Simulation summary

At the the Bethe-Salpeter equation (on r2SCAN's bands) level, Na2Ca2NCl3 (space group R-3m) shows an Eb^BSE (lowest singlet exciton) of 0.825 eV, a splitting between the lowest singlet and the lowest bright exciton of 61 meV and a singlet–triplet exchange splitting of the lowest exciton of 34.6 meV.